Calculated properties

Calculations on SnPtTe4 (space group P3m1) with r2SCAN+D3(BJ) yield a density of states within about 0.2 eV of the Fermi energy of 0.323 states/eV per atom.

With MACE-MPA-0 (machine-learned potential), we obtain for ScAlN2 (space group P3m1) a volume of 12 Å³/atom.

With GGA-PBEsol, we obtain for Zn4SSe2Te (space group Pm) a softest optical mode frequency at q = 0 (negative if unstable) of 44.18 cm^-1.

With GGA-PBE, we obtain for VTaO4 (space group P-4m2) (remark: doubtful: the gap is so narrow that the bands may be crossed or inverted) a calculated band gap Eg of 0.1 eV.